DFT results

r²SCAN + T-matrix and Boltzmann transport run on β-SiC, point defect Mnᵢ, charge +1, defect conc. 1E20 cm-3, w/o free-carrier scattering (remark: this method missed its lab check on dopants that give free carriers; the defect's scattering is probably a little low; may not be converged in the phonon mesh) finished: lattice thermal conductivity κ_L at 200 K = 384 W/(m·K), lattice thermal conductivity κ_L at 400 K = 200 W/(m·K), lattice thermal conductivity κ_L at 600 K = 140 W/(m·K)
PBEsol (partly with r²SCAN force constants) + T-matrix and Boltzmann transport run on wurtzite BeO, point defect Bᵢ, direction-averaged, q = +3, n_def = 1e20 cm⁻³, carrier-phonon scattering not included (remark: the same calculation in r2SCAN missed its lab check on dopants that give free carriers; the defect's scattering is probably a little low) finished: lattice thermal conductivity κ_L at 200 K = 250 W/(m·K), lattice thermal conductivity κ_L at 400 K = 123 W/(m·K), lattice thermal conductivity κ_L at 600 K = 88.5 W/(m·K)
r²SCAN + T-matrix and Boltzmann transport run on ZnInGaO4 (R3m), B on O's site, ordered model, (3 Ga + 1 Zn)-coordinated O site, charge +3, B relaxed off the site, like an interstitial beside a vacancy, no free-carrier scattering, 1e20 defects/cm³, averaged over directions (remark: this method missed its lab check on dopants that give free carriers; the defect's scattering is probably a little low; the real, disordered material conducts heat much less well; its structure depends on the supercell's size) finished: lattice thermal conductivity κ_L at 200 K = 20.1 W/(m·K), lattice thermal conductivity κ_L at 400 K = 10.8 W/(m·K), lattice thermal conductivity κ_L at 600 K = 7.60 W/(m·K)
r²SCAN + T-matrix and Boltzmann transport run on C (Fd-3m), Se on C's site, charge +1, 1 unpaired electron, no free-carrier scattering, 1e20 defects/cm³ (remark: this method missed its lab check on dopants that give free carriers; leaves out scattering by the defect's spin or reorientation) finished: lattice thermal conductivity κ_L at 200 K = 583 W/(m·K), lattice thermal conductivity κ_L at 400 K = 352 W/(m·K), lattice thermal conductivity κ_L at 600 K = 333 W/(m·K)